Computed values

| compound | space group | system | functional | calculated lowest direct bandgap [eV] | experiment |
|---|---|---|---|---|---|
| GaAlN2 | P3m1, #156 | (11-20) in-plane biaxial strain of -1% | GW (G0W0@PBE) | 4.391 | - |
| tin(IV) oxide (SnO2) | I41/amd, #141 | using the TiO2 cell parameters | r²SCAN | 4.849 | unstrained SnO2 (rutile, P42/mnm): band gap 3.7 eV |